DFT results

At the DFT-r2SCAN level, TiFe$_{4}$Zn in #216 (+0.8% biaxial strain in the (110) plane) (remark: doubtful) shows a density of states within about 0.2 eV of the Fermi level of 0.698 states/eV per atom, a spin polarisation near the Fermi level of -34.43 % and a largest spin moment on one atom of 2.120 μB.
According to LDA+SOC, HfMoN$_{2}$ in #123 (on the lattice of TiMoN2) has a density of states within about 0.2 eV of the Fermi level of 0.535 states/eV per atom.
At the DFT-PBEsol level, Ti5Mo in Amm2 shows a density of states within about 0.2 eV of the Fermi level of 1.528 states/eV per atom.
According to DFT-PBEsol, Ti2VMo2 in R-3m (at 6 GPa) has a density of states within about 0.2 eV of the Fermi level of 1.226 states/eV per atom.
According to vdW-DF2, V$_{3}$Ni in #223 (-3% uniaxial strain along [111]) has a density of states within about 0.2 eV of the Fermi level of 1.480 states/eV per atom.
According to r2SCAN+rVV10, Ti4GaC2O in P-6m2 has a density of states within about 0.2 eV of the Fermi level of 0.358 states/eV per atom.
According to DFT-PBEsol, CoFe$_{3}$ in #166 has a density of states within about 0.2 eV of the Fermi level of 0.753 states/eV per atom, a mean Fermi velocity of 3.812 10⁵ m/s, a spin polarisation near the Fermi level of -3.69 % and a largest spin moment on one atom of 2.396 μB.
According to DFT-HSE06, AuGeSb in #216 (+3% uniaxial strain along [110]) has a density of states within about 0.2 eV of the Fermi level of 0.197 states/eV per atom and a mean Fermi velocity of 8.903 10⁵ m/s.
At the MS1 level, B2 IrAl shows a density of states within about 0.2 eV of the Fermi level of 0.282 states/eV per atom.
At the DFT-PBEsol level, Sc$_{3}$C in #167 shows a density of states within about 0.2 eV of the Fermi level of 1.374 states/eV per atom.
At the rev-vdW-DF2 level, NbTi2SSe5 in P3m1 (+3% biaxial strain in the (0001) plane, other dimensions held) (remark: doubtful) shows a density of states within about 0.2 eV of the Fermi level of 0.479 states/eV per atom.
At the r2SCAN+rVV10 level, Ag2InBi3 in Amm2 (+1.5% biaxial strain in the (001) plane) shows a density of states within about 0.2 eV of the Fermi level of 0.399 states/eV per atom.
According to DFT (LDA), Ta$_{2}$W$_{3}$Sn in #65 has a density of states within about 0.2 eV of the Fermi level of 0.603 states/eV per atom.
According to SOGGA, TiW$_{2}$Al$_{6}$ in #21 (at 6 GPa) has a density of states within about 0.2 eV of the Fermi level of 0.770 states/eV per atom.
According to DFT-r2SCAN, AgCu$_{4}$S$_{4}$ in #164 has a density of states within about 0.2 eV of the Fermi level of 0.239 states/eV per atom.
According to DFT (LDA), NiCo$_{6}$Ge in #187 (+1.5% biaxial strain in the (0001) plane) has a density of states within about 0.2 eV of the Fermi level of 1.270 states/eV per atom, a spin polarisation near the Fermi level of -65.12 % and a largest spin moment on one atom of 1.362 μB.